Computed values

DFT-r2SCAN predicts that a LiScSi2O6 clinopyroxene(100) slab (C2/c, monoclinic) (terminated by half a plane of O over O, Si, half a plane of O and LiSc, from the bulk band edges) has an ionization potential (IP) of 8.5 eV.
DFT-r2SCAN predicts that a Li2Ag4P6O18·2H2O(101) slab (P-1, triclinic) (terminated by H over half a plane of O, Li, AgH, O and O, from the bulk band edges) has an ionization potential (IP) of 5.5 eV.
DFT-HSE06 predicts that a C8H4ClN2OTl(001) slab (P21/c, monoclinic) (terminated by half a plane of H over Cl, from the bulk band edges) has an ionization potential (IP) of 6.3 eV.
r2SCAN+rVV10 predicts that the (001) surface of Bi3O2Se3 (I4/mmm) (ending in Se over Bi, from the bulk band edges) has an ionization potential (IP) of 5.1 eV.